{"formula": "FeAu2Cu", "sg": "P4/mmm, no. 123", "xc": "EAM (force field)", "atomic volume [Å3/atom]": 14.3}
{"formula": "aluminum niobate", "sg": "Pnc2, no. 30", "case": "+0.8% [100] uniaxial strain", "xc": "vdW-DF-cx", "atomic volume [Å3/atom]": 10.2}
{"formula": "BaO", "sg": "P63/m", "xc": "LDA", "atomic volume [Å3/atom]": 30.5}
{"formula": "Ta2RuCu", "sg": "Cmmm", "xc": "HSE06", "atomic volume [Å3/atom]": 15.3}
{"formula": "BaCaSb2N2", "sg": "P-4m2", "xc": "MS-PBEl", "atomic volume [Å3/atom]": 22.3}
{"formula": "InAu2Sb", "sg": "R-3m, no. 166", "case": "+1.6% [1-100] uniaxial strain", "xc": "PBEsol", "atomic volume [Å3/atom]": 22.3}
{"formula": "CoAlCu", "sg": "I4mm, no. 107", "xc": "PBEsol", "atomic volume [Å3/atom]": 11.5}
{"formula": "SiGe", "sg": "Imm2, no. 44", "case": "biaxial ε∥ = -1.6%, (001) plane", "xc": "GFN1-xTB (tight binding)", "atomic volume [Å3/atom]": 23.9}